Computed values

Compound  Symmetry  measured  Theory  Remark  Polycrystalline longitudinal elastic wave velocity vl [km s⁻¹]  Transverse acoustic velocity vT in polycrystalline form [km s⁻¹]  Debye temperature (elastic) [K]
bcc Nb  -  longitudinal speed of sound 4.986 km/s (298 K, quasi-isotropic), transverse speed of sound 2092 m/s (293 K), Debye temperature 276 K (calorimetric, low-temperature limit)  CHGNet 0.3.0 (machine-learned potential)  -  4.161  1.073  138.0
Sr3SbCl3  Pm-3m  -  PET-OMat-S+D3(BJ) (machine-learned potential)  -  4.030  2.369  239.6
RuMoSi  F-43m, #216  -  MACE-MPA-0 (machine-learned potential)  -  6.591  3.178  417.1
GaSc3Ge  Pm-3m, #221  -  PET-OMAD-S (machine-learned potential)  -  5.571  3.239  369.1
alpha-PbCsI3  Pm-3m, #221  -  PET-OMAD-S (machine-learned potential)  -  2.275  1.174  107.2
SnAl2PbO6  Fm-3m, #225  -  PET-OMat-S (machine-learned potential)  -  5.897  3.260  488.3
rock-salt CsH  Fm-3m  -  PET-OMAD-S (machine-learned potential)  -  2.234  1.349  142.0
face-centered cubic Ir  -  longitudinal speed of sound 5.285 km/s (polycrystal, 293 K), transverse speed of sound 3050 m/s (fcc), Debye temperature 430 K (fcc)  GFN1-xTB (tight binding)  -  4.147  2.297  307.3
CdCoFeCr  F-43m, #216  -  PET-OMat-S (machine-learned potential)  -  4.288  1.103  153.3
W4K3O12  Im-3m, #229  -  PET-OMAD-S (machine-learned potential)  -  7.254  4.160  594.1
CdZnIn4O8  F-43m  -  MACE-MPA-0+D3(BJ) (machine-learned potential)  -  5.498  2.697  377.9
BaSrHf2O6  Fm-3m  -  SevenNet-0 (machine-learned potential)  -  6.183  3.559  482.3
CuAu-ordered In0.5Ga0.5Sb  P-4m2, #115  -  LDA  doubtful: the run may have ended in a false, metastable or unconverged electronic or spin state  3.800  2.050  216.7
rock-salt GaP  Fm-3m, #225  GaP (F-43m): longitudinal speed of sound 6.32 km/s (298 K), transverse speed of sound 3.75 km/s; GaP (zincblende, F-43m): Debye temperature 468 K  PBE  -  5.154  2.528  327.6
Sc3BTl  Pm-3m  -  PBEsol  doubtful: differences from other cells or methods may come from unequal k-meshes, smearings or other settings  5.238  3.163  384.6
ordered InP0.5As0.5  F-43m, #216  -  PET-OMAD-S (machine-learned potential)  -  4.305  2.328  258.6